Calculated properties

According to HSEsol, the (100) surface of Nb2WTiO8 [Cmmm] (10.2 Å film) has a density of states within about 0.2 eV of the Fermi energy of 0.237 states/eV per atom.

According to MVS, a (10-10) film of Y₃PTe₂ (thickness t ≈ 11 Å (ordered-cell indices), Se substitution at the outermost Te sites) has a density of states within about 0.2 eV of the Fermi energy of 0.504 states/eV per atom.

According to r2SCAN, a (001) slab of Cr₂ZrS₄ [C2/m, No. 12] (5.4 Å slab) has a density of states within about 0.2 eV of the Fermi energy of 0.229 states/eV per atom, a spin polarization ratio near the Fermi energy of 15.09 % and a maximum local spin moment of 2.063 Bohr magnetons.

According to LDA, a (010) slab of Ag₂Al [P2₁/m, No. 11] (6.0 Å slab) has a density of states within about 0.2 eV of the Fermi energy of 0.324 states/eV per atom.

According to r2SCAN+D3(BJ)-ATM, a (110) slab of PdAu₃Al [C2/m, No. 12] (11.4 Å slab) has a density of states within about 0.2 eV of the Fermi energy of 0.297 states/eV per atom.

According to HSEsol, the (100) surface of USi2 [I41/amd] (7.7 Å film) has a density of states within about 0.2 eV of the Fermi energy of 0.593 states/eV per atom.

According to LDA (VWN), a (112̄0) slab of Zr₂In [P6₃/mmc, No. 194] (10.0 Å slab) has a density of states within about 0.2 eV of the Fermi energy of 1.280 states/eV per atom.

According to vdW-DF-cx, a (110) film of MgY2Au (about 8 Å thick) has a density of states within about 0.2 eV of the Fermi energy of 1.069 states/eV per atom.

At the r2SCAN level, a (101̄0) slab of Mg₂HfPt₃ [P3̄m1, No. 164] (7.9 Å slab) shows a density of states within about 0.2 eV of the Fermi energy of 0.419 states/eV per atom.

According to HSE06, a (101̄0) slab of CaLa₂Te₃ [P3̄m1, No. 164] (15.5 Å slab) has a density of states within about 0.2 eV of the Fermi energy of 0.432 states/eV per atom.

At the r2SCAN+rVV10 level, the (10-11) surface of Y2Ni2Se [R-3m] (13.4 Å film) shows a density of states within about 0.2 eV of the Fermi energy of 0.604 states/eV per atom, a spin polarization ratio near the Fermi energy of -4.84 % and a maximum local spin moment of 0.397 Bohr magnetons.

At the GAM level, a sheet of NiPSe₃ [C2/m, No. 12] (2-layer) (remark: not the ground state) shows a density of states within about 0.2 eV of the Fermi energy of 0.461 states/eV per atom, a spin polarization ratio near the Fermi energy of 6.33 % and a maximum local spin moment of 1.049 Bohr magnetons.

According to MS1, a (101) slab of Z phase (NbCrN) (11.1 Å slab) has a density of states within about 0.2 eV of the Fermi energy of 0.492 states/eV per atom.

At the HSE06 level, the (11-20) surface of Pd2In3 [P-3m1] (6.8 Å film) (remark: doubtful) shows a density of states within about 0.2 eV of the Fermi energy of 0.262 states/eV per atom.

According to HSE12s+SOC, a (10-10) film of Ba2YS3 (about 14 Å thick (on the ordered crystal's own axes)) has a density of states within about 0.2 eV of the Fermi energy of 0.254 states/eV per atom.

At the r2SCAN level, a (001) slab of Ru₅Pt₄ [I4/mmm, No. 139] (5.7 Å slab) shows a density of states within about 0.2 eV of the Fermi energy of 1.154 states/eV per atom.